Calculated properties

HSE predicts that RhAsSe (Pbca) has a calculated E$_g$^dir of 1.55 eV.
HSE gives Ag$_2$Be$_6$ScAlO$_{10}$ (P$\bar{3}$m1) a calculated E$_g$^dir of 3.79 eV.
HSE gives DySi3O (P-3m1) (remark: 4f levels left out) a calculated E$_g$^dir of 1.63 eV.
HSE gives double perovskite Ba$_2$InTaO$_6$ a calculated E$_g$^dir of 5.97 eV, a calculated E$_g$^SOC of 5.88 eV, a density of 7.77 g cm⁻³ and a formation energy with respect to competing phases of -65 meV atom⁻¹.
HSE predicts that tin molybdenum oxide (SnMo$_5$O$_8$) (P2$_1$/c) has a calculated E$_g$^dir of 0.39 eV.
r2SCAN+U predicts that lutetium molybdenum oxide (LuMo$_2$O$_6$) (Pna2$_1$) has a calculated E$_g$^dir of 0.87 eV.
r2SCANh gives CsPbBi intermetallic (C222$_1$) a calculated E$_g$^dir of 1.55 eV, a density of 6.85 g cm⁻³ and a formation energy with respect to competing phases of -61 meV atom⁻¹.
HSE gives CsRb2TlRe4Te10 (R3) a calculated E$_g$^dir of 1.63 eV.
r2SCAN0 gives RbLuYSbO$_6$ (C2) a calculated E$_g$^dir of 6.08 eV, a density of 5.82 g cm⁻³ and a formation energy with respect to competing phases of 62 meV atom⁻¹.
HSE gives SrCaB$_{12}$O$_8$N$_8$ (C2) a calculated E$_g$^dir of 6.08 eV, a density of 2.64 g cm⁻³ and a formation energy with respect to competing phases of 26 meV atom⁻¹.
HSE gives ordered Mg$_{2.75}$Hg$_{0.25}$As$_2$ (C2) a calculated E$_g$^dir of 1.71 eV.
Experiment gives Bi2O3 (α (bismite), P21/c) a density of 9.371 g/cm³ (X-ray). Experiment gives Bi2O3 (β, tetragonal, P-421c) a band gap of 2.58 eV. HSE predicts that bismuth oxide (Bi$_2$O$_3$) (Pccn) has a calculated E$_g$^dir of 3.19 eV, a density of 8.06 g cm⁻³ and a formation energy with respect to competing phases of -47 meV atom⁻¹.